Computed values

Task: estimate the PBEsol result for the band of the O-H stretch of hydrogen-bonded OH bonded to Si (one mode per cell) at the reacting site before the step Zr-O-H* + Hf(NMe2)4 → Zr-O-Hf(NMe2)3* + HNMe2 (earlier: ZrCl4 binds at O-H and loses Cl as HCl, then H2O replaces the grafted group's Cl with OH, releasing HCl (three times)) on low-cristobalite SiO₂(101) (single-silanol coverage: 4.9 nm⁻²) (simulation cell of 1.6 nm²) (remark: such values missed their lab check in r2SCAN+rVV10).
Answer: harmonic frequency 3113 1/cm